First-principles data

crystal	symmetry	case	method	remark	result
rhombohedral silver bismuth diselenide	R-3m	-	r2SCAN + SOC	The undoped crystal's own electrons and holes change the coefficient by 10 μV/K or more up to 10¹⁸ per cm³ at 300 K, up to 10¹⁹ at 600 K and up to 10²⁰ at 900 K, and the second set's often at heavier doping and lower temperature too. Those values hang on the gap, and on giving electrons and holes the same relaxation time. r2SCAN usually makes a gap too narrow. HSE06 gives these bands a gap of 0.38 eV	intrinsic S<sub>aa</sub>(300 K) 25 μV K⁻¹; intrinsic S<sub>aa</sub>(600 K) 52 μV K⁻¹; intrinsic S<sub>aa</sub>(900 K) 73 μV K⁻¹; intrinsic S<sub>cc</sub>(300 K) 454 μV K⁻¹; intrinsic S<sub>cc</sub>(600 K) 382 μV K⁻¹; intrinsic S<sub>cc</sub>(900 K) 293 μV K⁻¹
BiMgO2F	P4mm	at 300 K	r2SCAN+rVV10	-	lattice thermal conductivity κ<sub>L</sub> of an individual 100 nm crystallite along the a axis 5.6 W/m-K; lattice thermal conductivity along the b axis within a single 100 nm grain 5.6 W/m-K; lattice thermal conductivity κ<sub>L</sub> of an individual 100 nm crystallite along the c axis 1.7 W/m-K
Bi<sub>2</sub>Mg<sub>2</sub>Eu	P-3m1	T = 300 K	r2SCAN+rVV10	-	median mean free path Λ of thermal energy carriers 33 nm; median velocity of the phonons responsible for heat conduction 1.4 km/s; median heat-carrier lifetime 26 ps
thallium iodate	R3m	-	DFT (r2SCAN)	-	electron Fröhlich coupling constant 3.73; conduction-band polaron binding energy 90 meV; electron effective mass including polaronic renormalisation 1.3 m_e; hole Fröhlich coupling constant 7.26; effective LO phonon energy ħω_LO 23 meV
V<sub>2</sub>TaO<sub>6</sub>	P1	-	r2SCAN+U and HSE06	-	ε<sub>inf</sub> 5.08; ε<sub>0</sub> − ε<sub>∞</sub> 11.4; n 2.25; birefringence Δn 0.165; optical reflectivity at photon energies below E<sub>g</sub> 0.149; electronic polarisability 14.1 Å³ per formula unit
Ga<sub>3</sub>Rb	I-4m2	-	DFT (r2SCAN)	signs depend on the cell's orientation	piezoelectric stress coefficient e<sub>15</sub> 0.14 C/m²; piezoelectric stress coefficient e<sub>31</sub> -0.02 C/m²
AlZnSbTe	R3m	-	DFT (r2SCAN)	-	n (E ⊥ c) 2.993; index of refraction for c-polarized light 3.024
tin triphosphide	R-3m	-	PBEsol + SOC	-	a-axis plasma energy 3.0 eV; c-axis plasma frequency 4.3 eV
MgCu<sub>2</sub>SiSe<sub>4</sub>	Pmn2<sub>1</sub>	-	r2SCAN + SOC	-	intrinsic carrier concentration at 900 K 1.2e+16 cm⁻³
magnesium orthostannate	Pbam	hole transport	r2SCAN + SOC	-	largest ratio of power factor to scattering time at 300 K 22 ×10¹⁰ W/(m K² s); largest ratio of power factor to scattering time at 600 K 49 ×10¹⁰ W/(m K² s); largest ratio of power factor to scattering time at 900 K 60 ×10¹⁰ W/(m K² s)
CrCoLa<sub>2</sub>O<sub>6</sub>	R-3	-	r2SCAN+U and HSE06	-	static k value 23.1
GeB<sub>2</sub>F<sub>8</sub>	C2	-	DFT (r2SCAN)	signs depend on the cell's orientation	NLO coefficient d14 0.52 pm/V; NLO coefficient d22 0.36 pm/V; NLO coefficient d23 -0.30 pm/V; NLO coefficient d16 0.11 pm/V